Calculated properties

compound & case & functional & remark & isotropic ¹¹⁹Sn hyperfine coupling a [MHz] & axial ¹¹⁹Sn hyperfine coupling b (A∥ = a + 2b) [MHz] \\
\hline
tetragonal rutile SnO2 & (In_Sn–N_O) defect complex, charge +3, spin 1/2, about C1 symmetry, nucleus: Sn with 6 O at 2.02 to 2.24 Å, 3.1 Å from the atom with the most spin & r²SCAN on HSE06 geometries & the isotropic part lacks core polarization & -253 & -12.5 \\